Simulation summary

1. polar orthorhombic (Pca21) ZrO2 with Be on 3.12% of the cation sites and compensating vacancies on 1.56% of the O sites, (001) film at 0% biaxial strain, one quasi-random Zr31BeO63 cell, uniform polarization reversal with the polar and spacer layers swapping roles: r2SCAN (remark: not checked against measurements) end-point energy difference of the switching path (final minus initial) at fixed dopant arrangement -4.1 meV per formula unit, switched charge density along c divided by two (P_s) 43.8 μC/cm²
2. gallium zinc oxide (amorphous, 5 Ga per 1 Zn), O atom (neighbours Ga at 1.77 Å (which has 4 O), Ga at 1.90 Å (5 O); 3.57 Å from the defect) at an O vacancy holding one H (charge -1; as H on metal; the missing O was bonded to 3 Ga; nearest metals Ga at 1.6 Å, Ga at 2.1 Å, Ga at 2.2 Å, Zn at 3.2 Å and Ga at 3.6 Å): LAK on r2SCAN geometries (remark: such values missed their lab check; a learned potential made the glass; metals trap two of the electrons) NQCC C_Q for ¹⁷O -6.30 MHz, η_Q 0.26
3. a-InGaZnO4, O atom (bonded to 2 Ga and 1 Zn; 3.83 Å from the defect) at an O vacancy holding one H (charge -1; as H on metal; the missing O was bonded to 2 In, 1 Ga and 1 Zn; nearest metals In at 1.8 Å, Zn at 1.9 Å, Ga at 2.3 Å, In at 2.6 Å and Zn at 3.0 Å): r2SCAN (remark: not checked against measurements; a learned potential made the glass; it may ionize in a larger cell; metals trap two of the electrons, and in HSE06 such forms are almost never as stable as charge +1; without the cell's charged background, about 0.2 eV higher per unit of positive charge; with the core hole its sign may differ) O 1s binding energy shift in the initial-state approximation, relative to the O mean in the pristine film 0.18 eV, change in the atom's initial-state O 1s binding energy on introducing the defect -0.41 eV
4. hydroxylated α-Al2O3(0001), with 15.3 bridging OH per nm², reaction O-AlMe(OiPr)* + OH → O-Al(OH)(OiPr)* + Me (ligand's substitution by a radical; following O-H* + AlMe2(OiPr) → O-AlMe(OiPr)* + CH4; the grafted Al is bonded to one O and one OH of the surface), 1.37 nm² cell: r2SCAN+rVV10 (remark: not checked against measurements) energy change on going from the separated reactants to the separated products -2.14 eV, E_rxn with the gaseous product still adsorbed, relative to the separated reactants -2.42 eV, E_des of the gaseous product 0.28 eV
5. HCOOH* + F* → HCOO* + HF* over Rh(111) at an F precoverage of 9.9 per nm², lateral cell area: 1.01 nm²: r2SCAN+rVV10//rev-vdW-DF2 (remark: the same calculation in rev-vdW-DF2 missed its lab check on clean surfaces' barriers; only an estimate, as no saddle converged; the slab's lower magnetic state isn't used) activation energy relative to the separately adsorbed reactants 0.56 eV
6. Σ13 (431)[-111] symmetric tilt grain boundary in bcc Mo, extension normal to the interface at 0 K, in-plane cell vectors frozen, 40-site bicrystal, minimum width 2.7 Å, interfaces 13 Å apart, 450 eV kinetic energy cutoff, strain relative to the solute-free bicrystal length, tensile stress positive: PBEsol (remark: not fully relaxed) σ_n at ε = 15% 17.9 GPa
7. dried amorphous SiO2, with strained, exposed Si and 1.4 free OH per nm², C atom (bonded to 3 H and N; one of 6 alike) of intact adsorbed SiH(NMe2)3, coverage 0.69 per nm²: r2SCAN ΔSCF on r2SCAN+rVV10 geometries (remark: its lab check passed, but had no case like this; one small patch, and a learned potential made the glass; the surface is metastable, as it has a lower form; at best metastable, as a reacted form is lower) C 1s core ionization energy (relative to the vacuum level of the surface with no adsorbate, calibrated using one experimental peak) 292.03 eV
8. bare Co(0001) surface, surface Co atom (bonded to H and 9 Co, and to O of the adsorbate; 0.1 Å above the adsorbate-free surface's top heavy atom) beside the adsorbed product of the step OMe* → H2C=O* + H* (earlier: OMe is adsorbed alone), adsorption density 1.19 nm⁻²: RPBE ΔSCF on r2SCAN+rVV10 geometries (remark: the product may have lower forms; about the mean of a spin-split line) Co 2p3/2 binding energy shift relative to the substrate peak -0.15 eV
9. Ga7AlAs8 [F-43m], Rh on Al's site, an ordered alloy: r2SCAN with HSE06 band edges (remark: a lower state may be missing) no-phonon line energy for hole trapping by the defect in charge state -1 0.88 eV, Franck–Condon shift for hole capture at charge -1 0.10 eV, average phonon energy ⟨ħω⟩ for hole trapping at a defect of charge -1 24 meV, lower bound on the HR factor for hole capture at charge -1 4.2, classical barrier for nonradiative hole capture in charge state -1 1.46 eV, photoluminescence linewidth at 300 K for recombination of a valence-band hole with the defect in charge state -1 0.18 eV
10. zinc blende Si0.5Ge0.5, point defect Cd_Si, an ordered alloy, charge -1, spin 1/2, about Cs symmetry, nucleus: Ge with 3 Si at 2.37 to 2.38 Å and 1 Cd at 2.63 Å, with the most spin: DD-PBE0 on HSE06 geometries (remark: sensitive to the k-mesh) spin density integrated over the atom's Voronoi cell 0.239 electrons
11. Ge(110)–H (one H per surface Ge) after uptake of 1.5 O per nm², A = 1.36 nm² per surface cell: HSE06//r2SCAN+rVV10 (remark: r2SCAN+rVV10 missed its lab check on level shifts) surface-modification-induced change in vacuum level relative to the electrostatic potential at the slab center 0.29 eV
12. m-HfO2, point defect H_i, charge state -1: r2SCAN + T-matrix (remark: not checked against measurements; the defect's scattering is probably a little low; a charged defect's resonance can depend on the cell's size; the host's anharmonic force constants fit less well than usual) lowest resonance frequency in phonon scattering from the phase shifts, including broad resonances 3.0 THz
13. ordered Ga0.5Al0.5Sb [P-4m2], point defect Bi_Ga, atomically ordered alloy: r2SCAN+rVV10 Q_Bader(Bi), q = +2 0.19 e, Q_Bader(Bi), q = +1 0.28 e, Q_Bader(Bi), q = 0 0.36 e
14. rock-salt MgO with 4 Be for Mg in 16 formula units, one quasi-random cell, (001) film clamped to the lattice of NbN, space group P1, pseudocubic axes a ≤ b, single domain at 0 K and fixed strain: PBEsol (remark: not checked against measurements; the rock-salt cell is far from its ideal form; the film keeps a shear from its dopants' order; r2SCAN+rVV10 misses the rise in permittivity seen in real (Be,Mg)O films) cross-plane relative permittivity ε_r from the D–E chord between ±1 MV/cm 8.41, P_ind normal to the film (E = 1 MV/cm, stiffer sense) 0.65 μC/cm², out-of-plane W_st at 1 MV/cm (stiffer field polarity) 0.33 J/cm³
15. C-type Y2O3, point defect Co_Y, Y site with O coordination number 6 and average bond distance 2.28 Å, supercell moment 4 μB for charge 0, 3 μB for charge -1: HSE06 (remark: such values missed their lab check) full width at half maximum of the emission band at 0 K for electron capture at charge 0 0.60 eV
16. reaction Ir(EtCp)(chd)* → Ir(chd)* + (EtCp)* on Ir(211) precovered with 5.5 H per nm², 1.82 nm² cell, chd: 1,3-cyclohexadiene: rev-vdW-DF2 d_TS(Ir-C), breaking bond 2.72 Å, abs(ν_imag) at the TS, rigid slab 180 cm^-1, net atomic Bader charges summed over the adsorbate in the transition state -0.07 e, zero-point energy correction to the forward activation energy -0.04 eV
17. Zn_Hf defect in a free-standing 1T-HfS2 monolayer: HSE06 (remark: one charge is never the lowest in HSE06 (negative U); such values missed their lab check) transition level ε(2+/+) measured from the VBM 0.65 eV, transition level ε(2+/+) measured down from the CBM 1.53 eV, (+2/+1) transition level referenced to vacuum -6.41 eV, transition level ε(+/0) measured from the VBM 0.10 eV, transition level ε(+/0) measured down from the CBM 2.08 eV, (+1/0) transition level referenced to vacuum -6.96 eV
18. gallium zinc oxide (amorphous, 1 Ga per 2 Zn), O atom (bonded to 4 Zn; 2.87 Å from the defect) at interstitial H (charge -1; as a hydroxyl; nearest metals Zn at 2.5 Å, Zn at 2.6 Å, Ga at 2.7 Å, Zn at 2.7 Å and Ga at 2.7 Å): r2SCAN (remark: such values missed their lab check; a learned potential made the glass; metals trap two of the electrons, and in HSE06 such forms are almost never as stable as charge +1; includes a lasting rearrangement of the glass) NQCC C_Q for ¹⁷O -2.10 MHz, η_Q 0.56
19. monoclinic ZrO2 [P21/c], La on Zr's site next to N on O's site, in its lowest form at each charge: DD-r2SCAN (remark: not checked against measurements) P_min (q = 0), lowest principal value of the elastic dipole tensor P_ij (P > 0 for expansion) 11.3 eV, intermediate eigenvalue of the elastic dipole tensor in charge state 0 (positive for lattice expansion) 18.8 eV, largest eigenvalue of the defect force-dipole tensor at charge 0 (positive when the defect expands the lattice) 27.7 eV
20. gallium zinc oxide (amorphous, 1 Ga per 5 Zn), O atom (bonded to 4 Zn; 2.97 Å from the defect) at an O vacancy holding one H (charge -1; as H on metal; the missing O was bonded to 4 Zn; nearest metals Zn at 1.6 Å, Zn at 1.7 Å, Zn at 1.7 Å, Zn at 2.2 Å and Zn at 3.5 Å): r2SCAN (remark: such values missed their lab check; a learned potential made the glass; metals trap two of the electrons, and in HSE06 such forms are almost never as stable as charge +1) NQCC C_Q for ¹⁷O -1.89 MHz, η_Q 0.69
21. non-crystalline silicon oxycarbide containing 9 atom % C but no H (simulation cell Si42C10O64), reaction Si-O + HBr → Si-Br + H-O of one molecule with one Si-O bond, product of attack on Si bonded to 3 O and 1 C at one representative 1.66 Å bond, displacing O bonded to 2 Si at 129° to that bond: r2SCAN+rVV10 (remark: the glass is a bond-switching model; the attacked bond doesn't fully break) QTAIM charge of the attacked Si center 3.03 e, partial charge (Bader) on the leaving O -1.57 e, Bader charge on the Br atom of the molecule -0.67 e, net Bader charge on the transferring H 0.67 e
22. wurtzite GaN, (Li_i + P_N) complex, charge +1, atom: P with 4 Ga at 2.21 to 2.23 Å and 1 Li at 2.54 Å, part of the defect: HSE06 ΔSCF on r2SCAN geometries (remark: such values missed their lab check, which had only other elements) P 2p core-level shift with respect to P_Ga in the +2 charge state -5.76 eV
23. H in place of one Si atom in the top plane of the Si/Ti-terminated C54-TiSi2(131) surface, axes a < b < c, H sits at the side of the vacancy, whose formation is included: RPBE on rescaled rev-vdW-DF2 geometries (remark: the same calculation in rev-vdW-DF2 missed its lab check on pure metals) substitution energy of H for Si, H from gaseous ½ H2, Si returned to solid Si 0.40 eV, segregation energy E_seg with respect to the same type of site at a depth of 4.6 Å (negative if this site is favoured) -1.80 eV
24. TiSi [Pnma], interstitial Re: optB86b-vdW on r2SCAN geometries (remark: not checked against measurements; it pushes an atom of Si off its site) E_sol(Re) vs. bulk Re 4.94 eV
25. interstitial Cl in amorphous Ga-Zn oxide (Ga:Zn = 2:1), at a site where it rests at charge -1 as a chloride ion, with Cl bonded to Ga at 2.21 Å, Fermi level at the conduction band minimum, against ½Cl2: HSE06 (remark: a learned potential made the glass; not checked against measurements; one site in one model) defect formation energy, q = -1 -1.83 eV
26. gaseous SiCl(NH3), name: amminechlorosilicon: G0W0@ωB97X-D3(BJ)//ωB97X-D3(BJ) (remark: not checked against measurements) vertical ionization energy from occupied level 1 (counted from the HOMO, degenerate levels as one) 6.4 eV, vertical ionization energy from occupied level 2 (counted from the HOMO, degenerate levels as one) 9.2 eV, vertical ionization energy from occupied level 3 (counted from the HOMO, degenerate levels as one) 9.8 eV, vertical ionization energy from occupied level 4 (counted from the HOMO, degenerate levels as one) 11.2 eV, vertical ionization energy from occupied level 5 (counted from the HOMO, degenerate levels as one) 11.5 eV, vertical ionization energy from occupied level 6 (counted from the HOMO, degenerate levels as one) 13.2 eV
27. the gas-phase dissociative ionization e⁻ + SiCl3(NEtMe) → SiCl2(NEtMe)⁺ + Cl + 2 e⁻: CCSD(T)//ωB97X-D3(BJ) (remark: not checked against measurements) thermochemical onset at 0 K 11.28 eV
28. initially bare Al(111), then modified (added O: 1.2 per nm²), recoil ejection of AlO from the surface, kick along the outward normal to the group AlO as a whole with ligands that it shared with its neighbours, which has 9 Al-Al and 2 O-Al bonds to the surface and whose Al lies 0.76 Å below the highest atom, 0.83 nm² cell at 0 K, one trajectory after a recoil of 11.1 eV: r2SCAN molecular dynamics maximum attractive force on the departing AlO 3.15 eV/Å, Δz(AlO) at peak force 0.960 Å, θ of ejected AlO (from the normal, on clearing the surface) 18 deg, lateral kinetic energy of AlO as it clears the surface 0.19 eV, internal kinetic energy of AlO at the moment of escape 1.76 eV, kinetic energy of the substrate when the AlO group clears the surface 0.40 eV
29. wurtzite AlN, point defect Be_Al, net magnetization 1 μB (q = 0), 0 μB (q = -1): DD-r2SCAN (remark: such values missed their lab check) vertical PL energy, conduction band electron captured by the defect at q = 0 3.72 eV, vertical hole photoionization energy of the defect in charge state 0 2.93 eV
30. LiNbO3-type LiTaO3, point defect Co_Li: r2SCAN with HSE06 band edges (remark: less sure for a partly filled d or f shell; an unsure finite-size correction; the carriers may be the host's own; a charge may not be stable; the host's gap is unsure; this method missed its lab check) transition level ε(5+/4+) measured from the VBM 0.59 eV, transition level ε(5+/4+) measured down from the CBM 4.85 eV
31. 4H-SiC, point defect Hg_Si, 4H polytype, charge -1, spin 1/2, on the hexagonal site of Si, about C1 symmetry, nucleus: Si with 4 C at 1.85 to 1.89 Å, 1.85 Å from the atom with the most spin: HSE06 (remark: rough, as it's sensitive to the k-mesh; the isotropic part lacks core polarization) isotropic hyperfine constant a(²⁹Si) 27.1 MHz, anisotropic HF interaction constant b for ²⁹Si (defined by A∥ = a + 2b) -0.90 MHz
32. cubic La2O3, point defect Pd_i, μ_i = μ_i(pure element) for every species: HSE06 (remark: a lower state may be missing; a hybrid suits this metal reservoir poorly; not checked against measurements) formation energy ΔE_f with the Fermi level at the center of the bandgap 1.99 eV, q minimizing the formation energy E_f(q) at E_F = E_g/2 above the VBM 0.00 e, formation energy in the +4 charge state with the Fermi level at the valence band maximum -4.17 eV, formation energy in the +2 charge state with the Fermi level at the valence band maximum -2.19 eV, formation energy in the +1 charge state with the Fermi level at the valence band maximum -0.11 eV, formation energy in the 0 charge state with the Fermi level at the valence band maximum 1.99 eV